DFT results

At the r2SCAN level, bromine incorporated on the nitrogen sublattice in alpha-silicon nitride (Wyckoff position 6c, coordinated by 3 Si at an average distance of 1.73 Å) shows a Br local moment for q = -3 (PAW sphere) of 0.03 μ_B.